Q: What does PBEsol ΔSCF on r²SCAN+rVV10 geometries give for an O atom (in OH; bonded to H, and to Si of the surface) of reacted atomic O (turned into OH (with H from the slab, on Si)) on α-cristobalite SiO2(101) with 4.9 Si-H per nm² (adsorbed at an areal density of 0.61/nm²) (remark: its lab check passed, but had no case like this; other products may be lower)?
A: The core-level O 1s binding energy (from the vacuum level of the adsorbate-free surface, calibrated to one measured line) is 538.52 eV and the core-level O 1s binding-energy shift (relative to the substrate's own line) is 0.81 eV.

Task: estimate the r²SCAN ΔSCF on r²SCAN+rVV10 geometries result for a surface O atom (bonded to 3 Hf, and to Hf of the adsorbate; 1.1 Å below the adsorbate-free surface's top heavy atom) beside intact adsorbed Hf(NMe2)4 on hydroxyl-covered monoclinic HfO$_{2}$(-111) with OH densities of 2.3 nm⁻² (terminal) and 2.3 nm⁻² (bridging) (adsorbed at an areal density of 0.76/nm²) (remark: its lab check passed, but had no case like this; at best metastable, as a reacted form is lower).
Answer: core-level O 1s binding energy (from the vacuum level of the adsorbate-free surface, calibrated to one measured line) 535.17 eV, core-level O 1s binding-energy shift (relative to the substrate's own line) -0.03 eV, initial-state part of the O 1s shift (relative to the substrate's own line) 0.01 eV and final-state (screening) part of the O 1s shift (relative to the substrate's own line) -0.04 eV

Task: estimate the HSE06 ΔSCF on r²SCAN+rVV10 geometries result for an O atom (in C2F3O2; bonded to C; accepting 2 H bonds from O) of reacted CF3COOH (split into C2F3O2 (on Al) and H (on O)) on amorphous Al$_{2}$O$_{3}$ with 7.2 OH groups/nm² (adsorbed at an areal density of 0.90/nm²) (remark: its lab check passed, but had no case like this; one small patch, and a learned potential made the glass; the surface is metastable, as it has a lower form; other products may be lower).
Answer: core-level O 1s binding energy (from the vacuum level of the adsorbate-free surface, calibrated to one measured line) 537.78 eV and core-level O 1s binding-energy shift (relative to the substrate's own line) 1.79 eV